First-principles data

According to r²SCAN+rVV10, C10H12AgN3O6 (P-1) has an electron occupation of the 4d subshell per silver atom of 9.8, an Ag 4d-band center vs. VBM (occupied states) of -2.28 eV, an electron occupation of the 2p subshell per carbon atom of 2.8, a C 2p-band center vs. VBM (occupied states) of -5.62 eV, an electron occupation of the 2p subshell per oxygen atom of 4.7 and an O 2p-band center vs. VBM (occupied states) of -4.63 eV. At the r2SCAN meta-GGA level, Ti$_4$Zn$_2$CN (P$\bar{3}$m1, #164) shows an electron occupation of the 2p subshell per nitrogen atom of 4.2 and an E$_F$-referenced center of mass of the occupied N 2p partial DOS of -5.51 eV. According to r²SCAN+U, quadruple perovskite SrCu$_3$Fe$_4$O$_{12}$ (Im$\bar{3}$, #204) has an electron occupation of the 3d subshell per copper atom of 9.0, an E$_F$-referenced center of mass of the occupied Cu 3d partial DOS of -3.12 eV, an electron occupation of the 3d subshell per iron atom of 5.6, an E$_F$-referenced center of mass of the occupied Fe 3d partial DOS of -6.05 eV, an electron occupation of the 2p subshell per oxygen atom of 5.1 and an E$_F$-referenced center of mass of the occupied O 2p partial DOS of -3.21 eV. At the r²SCAN+rVV10 level, C$_{30}$H$_{28}$F$_4$N$_{12}$O$_6$ (P$\bar{1}$, #2) shows an electron occupation of the 2p subshell per carbon atom of 2.6, a C 2p-band center vs. VBM (occupied states) of -5.09 eV, an electron occupation of the 1s subshell per hydrogen atom of 0.6, a H 1s-band center vs. VBM (occupied states) of -6.06 eV, an electron occupation of the 2p subshell per oxygen atom of 4.7 and an O 2p-band center vs. VBM (occupied states) of -3.48 eV.